Simulation summary

When orthorhombic Nb5CoRu5Pt [Imm2] is calculated with SevenNet-0 (machine-learned potential) (remark: doubtful: it relaxed to a cell whose proportions differ from the given one's by over 8%), the shear modulus (VRH average) is 22.97 GPa, the VRH Young's modulus is 66.23 GPa, the highest Γ-point phonon frequency of the simulation cell is 187.6 cm-1, the formation energy referenced to the Immm phases of Nb5Ru6Pt and Nb5Co6Pt is 3.786 meV per atom, the Poisson's ratio (Hill) is 0.442 and the longitudinal sound velocity v_l (polycrystalline) is 4.513 km s⁻¹.
When trigonal RhCu3Al6 [P3m1] is calculated with PET-MAD-S 1.6 (machine-learned potential), the shear modulus (VRH average) is 76.18 GPa, the VRH Young's modulus is 188.1 GPa, the second-order elastic constant C11 is 213.7 GPa, the second-order elastic constant C12 is 77.66 GPa, the second-order elastic constant C13 is 47.26 GPa and the second-order elastic constant C33 is 293.2 GPa.
When cubic MgIrAgIn [F-43m] is calculated with PET-OMAD-S (machine-learned potential), the shear modulus (VRH average) is 26.90 GPa, the VRH Young's modulus is 75.26 GPa, the second-order elastic constant C11 is 128.1 GPa, the second-order elastic constant C12 is 122.3 GPa, the second-order elastic constant C44 is 76.44 GPa and the Poisson's ratio (Hill) is 0.399.
We ran PET-MAD-S 1.6 (machine-learned potential) on monoclinic In5GaAsPSb4 [Cm] and found that its shear modulus (VRH average) is 23.62 GPa, its VRH Young's modulus is 60.91 GPa, its highest Γ-point phonon frequency of the simulation cell is 290.8 cm-1, its formation energy referenced to the Cm phases of In5GaAs2Sb4 and In5GaP2Sb4 is -0.565 meV per atom, its Poisson's ratio (Hill) is 0.289 and its H_V (empirical estimate) is 3.567 GPa.
We ran GAM on ZrRhAs [F-43m] and found that its shear modulus (VRH average) is 52.58 GPa, its VRH Young's modulus is 138.9 GPa, its second-order elastic constant C11 is 175.7 GPa, its second-order elastic constant C12 is 106.2 GPa, its second-order elastic constant C44 is 69.45 GPa and its Poisson's ratio (Hill) is 0.321.
When orthorhombic NiPd7Cu2 [Amm2] is calculated with EAM (force field), the shear modulus (VRH average) is 48.65 GPa, the VRH Young's modulus is 133.4 GPa, the highest Γ-point phonon frequency of the simulation cell is 226.3 cm-1, the formation energy referenced to the I4/mmm phases of Pd4Cu and Ni4Cu is 12.86 meV per atom, the Poisson's ratio (Hill) is 0.371 and the longitudinal sound velocity v_l (polycrystalline) is 4.626 km s⁻¹.
When tetragonal NbFe4Pt5 [P4/mmm] is calculated with MACE-MPA-0 (machine-learned potential), the shear modulus (VRH average) is 88.74 GPa, the VRH Young's modulus is 234.3 GPa, the second-order elastic constant C11 is 384.3 GPa, the second-order elastic constant C12 is 134.9 GPa, the second-order elastic constant C13 is 178.7 GPa and the second-order elastic constant C33 is 236.8 GPa.
When tetragonal NaAlI4 [I-4] is calculated with PBEsol, the shear modulus (VRH average) is 0.77 GPa, the VRH Young's modulus is 2.19 GPa, the second-order elastic constant C11 is 5.36 GPa, the second-order elastic constant C12 is 3.47 GPa and the second-order elastic constant C13 is 4.75 GPa.